A surface Al atom (bonded to 6 Ru and 3 Al, and to O of the adsorbate; level with the adsorbate-free surface's top heavy atom) beside intact adsorbed OH on pristine RuAl(110) (coverage 1.00 × 10¹⁴ cm⁻²) was studied in r2SCAN+rVV10, where its minimum bond distance r<sub>min</sub>(Al–Ru) equals 2.49 Å, its maximum bond distance r<sub>max</sub>(Al–Ru) equals 2.79 Å, its minimum Al–Al bond length equals 2.84 Å, its longest Al-Al bond distance equals 2.98 Å and its substrate–adsorbate bond distance d(Al–O) equals 1.83 Å.